cubic Dy2O3 / r²SCAN / ΔHf: -3.9 eV per atom; vs lab value: formation enthalpy = -1871 kJ/mol
zircon-type BiO4V / r²SCAN / ΔHf: -2.1 eV per atom